Simulation summary

Li2HgSe in Fm-3m was studied in vdW-DF, where its formation energy equals -0.95 eV/atom.
Hf2MoIn in P4/mmm was studied in SCAN+rVV10, where its formation energy equals -0.33 eV/atom.
Sc6Sn2N in P-3m1 was studied in r2SCAN+rVV10, where its formation energy equals -0.97 eV/atom.
Within hybrid DFT (HSE06), CdSc3Ag2 in No. 123 is found to have a formation energy of -0.31 eV/atom.
BaPdO3 in No. 221 was studied in DFT (PBEsol), where its formation energy equals -1.40 eV/atom.
NiPtAu8 in No. 83 was studied in vdW-DF, where its formation energy equals 0.06 eV/atom.
Within hybrid DFT (HSE06), RbBrCl2 in No. 166 is found to have a formation energy of -1.10 eV/atom. In the lab, RbBrCl2 (phase not stated) shows a formation enthalpy of -116.2 kcal/mol (298 K).
Within r2SCAN+D3(BJ)-ATM+SOC, Na2LiAg3C6 in No. 155 is found to have a formation energy of 0.37 eV/atom.
Sr2Cu2In in No. 71 was studied in hybrid DFT (HSE06) (remark: doubtful: it includes the strain energy of another functional's geometry), where its formation energy equals -0.22 eV/atom.
Hf4Se7S in No. 8 was studied in DFT-LDA (remark: doubtful: it includes the strain energy of another functional's geometry), where its formation energy equals -1.35 eV/atom.
TaGeSi in No. 65 was studied in MS0, where its formation energy equals -0.20 eV/atom.
Within optB86b-vdW, Ti4Te3Se in No. 5 (remark: doubtful: it includes the strain energy of another functional's geometry) is found to have a formation energy of -0.77 eV/atom.